Calculated properties

Q: What does HSE06 (relaxed in HSE06) give for H_i in a-In-Zn-O (In:Zn = 1:3) (153-atom supercell, sample 4) (remark: a learned potential made the glass; the activation energy is too high, to judge by measurements; the highest saddle's energy is only estimated)?
A: The activation energy for long-range migration out of the deepest trap site, charge +1 is 1.14 eV.